With LDA, we obtain for a (10-10) film of NiTe (about 14 Å thick) a density of states within about 0.2 eV of the Fermi energy of 0.631 states/eV per atom.
Calculations on ordered Ge0.5Si0.5O2 (110) (space group C2221, No. 20) (15.0-Å-thick slab) with HSE06@PBE yield an ionization energy of 9.67 eV.
With PBEsol, we obtain for a neutral vacant C site in Ti2HfCN2 (space group Imm2, No. 44) (cell size N_atoms = 30) a density of states within about 0.4 eV of the Fermi energy of 0.351 states/eV per atom.
Calculations on the (001) surface of rock-salt HfN (space group Fm-3m) (4.5 Å film) with PBEsol yield a mean nearest-neighbour (NN) spacing of 2.221 Å, a slab thickness between the outermost nuclei of 2.345 Å and a shortest interatomic distance d_min of 2.221 Å.